Calculations on a random substitutional alloy of YMn0.75Mo0.25B4 (Pbam, no. 55) with r²SCAN yield an average magnitude of the local Mn spin moment (atomic spheres) of 2.20 Bohr magnetons.